First-principles data

Within r2SCAN+rVV10, La₄AuSe₂S in No. 10 is found to have an average Bader volume per La atom of 23.2 Å3, an average Bader volume per Au atom of 36.2 Å3, an average Bader volume per Se atom of 32.7 Å3 and an average Bader volume per S atom of 29.2 Å3. Ti₂Ta₂VB₆ in No. 65 was studied in r2SCAN, where its average Bader volume per Ti atom equals 8.9 Å3, its average Bader volume per Ta atom equals 13.7 Å3, its average Bader volume per V atom equals 8.8 Å3 and its average Bader volume per B atom equals 9.3 Å3.